First-principles data

LiICl2 (P63/mmc), at 2 GPa by vdW-DF-cx -> hole effective mass (harmonic mean over directions) 0.733 m0
C10H18Br2N4S2Sn (P-1), +1.2% uniaxial strain along [010] by optB88-vdW (remark: doubtful: the cells may differ in a second way, such as a distortion that only some of them made, so their differences needn't come from the stated change) -> hole effective mass (harmonic mean over directions) 5.119 m0